According to r2SCAN-D4//ωB97X-D3(BJ), the product complex of the gas-phase ligand exchange Mo(CH2CHCH2)Cp(CO)2 + GeH4 → MoHCp(CO)2 + GeH3CH2CHCH2 (singlet spin state) (remark: not checked against measurements) has an enthalpy at 298 K relative to the separated reactants of 16.1 kJ/mol.
According to PBE0-D3(BJ)//ωB97X-D3(BJ), the pre-reactive complex of the abstraction ReF6 + CH3 → ReF5 + CH3F in the gas phase (triplet state) (remark: not checked against measurements; strong spin-orbit coupling is left out) has an enthalpy at 298 K relative to the separated reactants of -2.7 kJ/mol.
At the r2SCAN-D4//ωB97X-D3(BJ) level, the reactant complex of the gas-phase ligand exchange AlH2F + BH3 → AlH3 + BH2F (singlet) (remark: not checked against measurements) shows an enthalpy at 298 K relative to the separated reactants of -178.8 kJ/mol.
At the r2SCAN-D4//ωB97X-D3(BJ) level, the reactant complex of the gas-phase oxidative addition NbHCp2 + SiH2Cl2 → NbH2(SiHCl2)Cp2 (triplet state) (remark: not checked against measurements) shows an enthalpy at 298 K relative to the separated reactants of -16.0 kJ/mol.